First-principles data

With r2SCAN, we obtain for MoCoTi (Imma, no. 74) an E_f of -0.02 eV per atom.

With HSE06, we obtain for Zn₃Cd₂S₃Se₂ (R3m, no. 160) an E_f of -0.82 eV per atom.

Calculations on HfRbCsBr₄I₂ (Cm, no. 8) with PBEsol yield a frequency of the highest optical mode at Γ in the computed cell of 195.6 1/cm, a mixing energy relative to Rb₂HfBr₄I₂ and Cs₂HfBr₄I₂ in the C2/m structure of 1.954 meV/atom, a VRH shear modulus G of 3.73 GPa, an E_VRH of 9.98 GPa, a Poisson's ratio ν_H in the Hill approximation of 0.339 and a polycrystalline longitudinal elastic wave velocity v_l of 1.778 km/s.

Calculations on Ti₃S₂Te₄ (P3m1, no. 156) with rVV10 (remark: doubtful: the average over energy may be far from the value at the Fermi level itself, and can even change the other way) yield a N(E) within ~0.2 eV of E_F of 0.523 states/eV per atom.

Calculations on Ga₇NAs₆ (R3m, no. 160) with PET-OMat-S (machine-learned potential) yield a VRH shear modulus G of 28.99 GPa, an E_VRH of 75.32 GPa, a C11 of 95.76 GPa, a C12 of 55.52 GPa, a C13 of 30.35 GPa and a C33 of 139.7 GPa.

Calculations on MnVCs₂F₆ (Fm3̄m, no. 225) with PBEsol yield a V/N of 15.5 A^3/atom.

With HSE06, we obtain for Al₃CuMo₄ (P3m1, no. 156) an E_f of 0.18 eV per atom.

With HSE06, we obtain for AlInBaGe₂ (P3m1, no. 156) a N(E) within ~0.2 eV of E_F of 0.051 states/eV per atom, a VRH shear modulus G of 30.53 GPa, an E_VRH of 76.25 GPa, a C11 of 106.8 GPa, a C12 of 26.15 GPa and a C13 of 24.80 GPa.

Calculations on Ba2HfPtO6 (Fm-3m) with TASK yield a calculated min. direct gap of 2.178 eV.

Calculations on CdCa₄SrSe₆ (C2/m, no. 12) ((010) plane strained biaxially by -1.2%) with r2SCAN (remark: without LO-TO splitting) yield a top zone-centre optical mode of 238 1/cm.

Calculations on ScSbO₄ (Cmmm, no. 65) ((010) plane strained biaxially by -1%) with PBEsol yield a strain energy E_s of 4.405 meV/atom and an average in-plane stress (tensile positive) of -5.841 GPa.

Calculations on r-boron nitride (pressure: 4.5 GPa) with rev-vdW-DF2 yield a min. optical phonon freq. at Γ (imag. as negative) of 716.9 1/cm and a lattice thermal conductivity κ_L along c at 300 K of 26.93 W/m·K. When BN (hexagonal, P63/mmc) at ambient pressure is measured, the thermal conductivity is 3 W/(m K) (along c, approximate value).

Calculations on Ga2Al2P3Sb (Amm2) (on the lattice of Ga2Al2As3Sb) with r2SCAN+rVV10 yield a calculated E_g of 0.30 eV.

Calculations on WNb₃ (Fm3̄m, no. 225) with PBEsol yield a N(E) within ~0.2 eV of E_F of 1.061 states/eV per atom, a mean Fermi velocity ⟨v_F⟩ of 6.028 10⁵ m/s, a VRH shear modulus G of 46.04 GPa, an E_VRH of 128.9 GPa, a C11 of 316.9 GPa and a C12 of 162.8 GPa.

Calculations on SrPb5S6 (C2/m) with PBEsol yield an incompressibility of 59 GPa.

Calculations on Mg₂BaAs₂O₈ (R3̄, no. 148) (pressure: 1.5 GPa) with r2SCAN yield a static k value of 9.2.

With r2SCAN, we obtain for W₂NbTa₃C₃ (P3m1, no. 156) a V/N of 13.4 A^3/atom.

With r2SCAN, we obtain for AuLi₂Br (Fm3̄m, no. 225) (remark: without LO-TO splitting) a top zone-centre optical mode of 210 1/cm.

With PBEsol, we obtain for CdRb₄P₂ (R3̄m, no. 166) a V/N of 39.1 A^3/atom.

Calculations on Ga₆PtCa (P4/mmm, no. 123) with MACE-MPA-0 (machine-learned potential) yield an incompressibility of 63 GPa.

Calculations on AlGa₂BP₄ (P4̄2m, no. 111) with HSE06 yield an E_f of -0.41 eV per atom.

Calculations on TaZrLaO₆ (P4₂nm, no. 102) with HSE06+BSE (remark: doubtful) yield a ground-state direct-exciton binding energy of 0.487 eV and a n_BSE(589 nm) of 2.241.

Calculations on AgRuMo₂ (P4mm, no. 99) with HSE06 yield a calculated E_g of 0.00 eV.

Calculations on Pd₃ZrSi₂ (P6/mmm, no. 191) with PBEsol yield a V/N of 15.6 A^3/atom.

Calculations on TiTlAg₃S₄ (P4̄3m, no. 215) with r2SCAN yield an E_f of -0.68 eV per atom.

Calculations on AlTl₂NaF₆ (Fm3̄m, no. 225) with WC yield an E_f of -2.69 eV per atom.

Calculations on AlIn₅N₆ (P31m, no. 157) with PBEsol yield a calculated E_g of 0.26 eV.

Calculations on Hf4Pt3NiGe4 (R3m) with r2SCAN yield an E_f of -0.98 eV per atom.

Calculations on SnTiBa₂S₆ (R3̄, no. 148) with TASK yield a CBM effective mass of 0.95 mₑ.

With r2SCAN, we obtain for NbTaGa₂Ba₂O₁₀ (P1̄, no. 2) ((001)-plane biaxial strain: +2.4%, cell clamped out of plane) a strain energy E_s of 12.78 meV/atom and an average in-plane stress (tensile positive) of 5.854 GPa.

With HSE06+D3(BJ), we obtain for Zr₂PtS₃Se₃ (P3m1, no. 156) a CBM effective mass of 0.51 mₑ.

Calculations on B₄P₂AsSb (P4̄m2, no. 115) with PBEsol yield a m_h* (harmonic average over directions) of 0.250 mₑ, a VRH shear modulus G of 126.6 GPa, an E_VRH of 293.2 GPa, a C11 of 329.4 GPa and a C12 of 25.11 GPa.